Computed values

reaction Si(CH3)3(OC(CF3)(CHC(CF3)(O)))* → hfac* + Si(CH3)3* on Ru(0001), hfac: hexafluoroacetylacetonate
functional: RPBE//rev-vdW-DF2
remark: not checked against measurements
reaction energy (each species adsorbed separately): 0.04 eV

surface reaction NH3* + Cl* ⟶ NH2* + HCl* on the Mo(321) slab
functional: optB88-vdW//rev-vdW-DF2
remark: not checked against measurements
reaction energy (each species adsorbed separately): 1.50 eV

amorphous SiO2 with 4.1 OH per nm², reaction O-H* + SiCl4 → O-SiCl3* + HCl, 1.45 nm² cell
functional: optB88-vdW//r²SCAN+rVV10
remark: not checked against measurements; one patch of a glass that a learned potential made; the slab has a lower form
reaction energy (from the separated reactants to the adsorbed products): -0.75 eV
reaction energy (from the separated reactants to the separated products): -0.38 eV
desorption energy of the gaseous product: 0.37 eV